BaPdO3(10-10) surface (space group P63mc, no. 186), thickness t = 19.6 Å by r²SCAN+D3(BJ) -> calculated energy gap 1.74 eV
Ru2RhCoAl4(11-20) surface (space group R3m, no. 160), thickness t = 10.4 Å by hybrid DFT (HSE06) -> calculated energy gap 0.00 eV
Rh3Ti (space group Pmmn, no. 59) by DFT (PBEsol) -> calculated energy gap 0.00 eV [experiment: Rh3Ti (Pm-3m): band gap = 0 eV (a metal, no gap)]
MgZn2P2, (11-20)-cut slab, around 8 Å in thickness, indices relative to the ordered structure's axes, outermost Zn exchanged for Cd by hybrid DFT (HSE06) -> calculated energy gap 1.01 eV